DFT-PBE predicts that rock-salt CdO (001) (d_slab = 7.2 Å) has a work function φ of 5.03 eV.
revPBE gives the (110) surface of ScTaGa2As2 (F222) (6.6 Å film) a work function φ of 4.07 eV.
DFT-PBE gives a sheet of Janus PtSSe (P3m1) (5 layers) a work function φ of 4.35 eV.
Measurements on TiN (Fm-3m) find a work function of 4.7 eV. BLYP predicts that rock-salt TiN (001) (d_slab = 8.4 Å) has a work function φ of 2.53 eV.